{"compound": "CaCr2B6", "space_group": "Immm, No. 71", "system": "neutral Ca antisite on the Cr site, 27-atom cell", "method": "HISS", "electronic DOS in a window of about ±0.4 eV centered on the Fermi energy [states/eV per atom]": 0.241}